r2SCAN+rVV10 shifted to the HSE06 gap run on Cs2CdSnSe4 (space group I-42m, no. 121) finished: refractive index at long wavelengths = 2.28, electronic permittivity = 5.21, refractive index at 589 nm = 2.44, birefringence at long wavelengths = 0.195, birefringence at 589 nm = 0.222, onset of direct absorption at 1 per μm = 2.71 eV
r2SCAN shifted to the HSE06 gap run on CaAmV2O8 (space group I-4m2, no. 119) finished: refractive index at long wavelengths = 2.16, electronic permittivity = 4.68, refractive index at 589 nm = 2.46, birefringence at long wavelengths = 0.246, birefringence at 589 nm = 0.462, onset of direct absorption at 1 per μm = 2.20 eV
r2SCAN+rVV10 shifted to the HSE06 gap run on Rb3Bi2PuS6 (space group C2/m) finished: refractive index at long wavelengths = 2.33, electronic permittivity = 5.42, refractive index at 589 nm = 2.43, birefringence at long wavelengths = 0.174, birefringence at 589 nm = 0.210, onset of direct absorption at 1 per μm = 3.53 eV
r2SCAN+U shifted to the HSE06 gap run on CeTiV2O6 (space group P1, no. 1) finished: refractive index at long wavelengths = 2.33, electronic permittivity = 5.42, refractive index at 589 nm = 2.62, birefringence at long wavelengths = 0.173, birefringence at 589 nm = 0.417, onset of direct absorption at 1 per μm = 2.06 eV
r2SCAN+rVV10 shifted to the HSE06 gap run on Rb3Dy2BiTe6 (space group C2/m, no. 12) finished: refractive index at long wavelengths = 2.67, electronic permittivity = 7.13, refractive index at 589 nm = 3.03, birefringence at long wavelengths = 0.214, birefringence at 589 nm = 0.370, Abbe number = 5.0
r2SCAN shifted to the HSE06 gap run on EuZnAsH (space group P3m1, no. 156) finished: refractive index at long wavelengths = 3.25, electronic permittivity = 10.6, refractive index at 589 nm = 3.83, birefringence at long wavelengths = 0.192, birefringence at 589 nm = 0.196, onset of direct absorption at 1 per μm = 1.61 eV
r2SCAN+U shifted to the HSE06 gap run on CrSnF4 (space group C2/c) finished: refractive index at long wavelengths = 1.77, electronic permittivity = 3.14, refractive index at 589 nm = 1.83, birefringence at long wavelengths = 0.099, birefringence at 589 nm = 0.121, Abbe number = 17
r2SCAN+rVV10 shifted to the HSE06 gap run on C6H12CuN2O8 (space group Fdd2, no. 43) finished: refractive index at long wavelengths = 1.60, electronic permittivity = 2.55, refractive index at 589 nm = 1.61, birefringence at long wavelengths = 0.156, birefringence at 589 nm = 0.166, Abbe number = 53